{"compound": "Sr3TaGa2O9", "space_group": "P-3m1", "system": "neutral Ga vacancy, 30-atom cell", "method": "r2SCAN meta-GGA", "mean outward displacement of first-shell atoms from the defect site [Å]": 0.097, "largest displacement of a host atom [Å]": 0.157}
{"compound": "TiRh3", "space_group": "Pm-3m", "system": "Ge substituting for Ti, 1 in 8", "method": "GGA-PBEsol", "density of states within about 0.4 eV of the Fermi energy [states/eV per atom]": 0.856}
{"compound": "SrRh2Ga2", "space_group": "I4/mmm", "system": "neutral strontium-site vacancy, 25-atom host supercell, chemical potentials taken from the elemental phases", "method": "r2SCAN meta-GGA", "energy of formation [eV]": 3.79}
{"compound": "Ca2La2Ag8Si7Ge", "space_group": "Imma", "system": "pair in the far arrangement", "method": "r2SCAN meta-GGA", "density of states within about 0.4 eV of the Fermi energy [states/eV per atom]": 0.268, "pair association energy (negative favors association) [eV]": -0.001}